{"formula": "SiN(CH3)2 adsorbed on Co/Si-terminated CoSi2(110)", "xc": "rev-vdW-DF2", "smallest bond length between Si of the adsorbate and Co of the surface [Å]": 2.53, "shortest silicon-silicon bond from adsorbate to surface [Å]": 2.62, "C–N bond distance in the adsorbate [Å]": 1.45, "N–Si bond distance in the adsorbate [Å]": 1.72}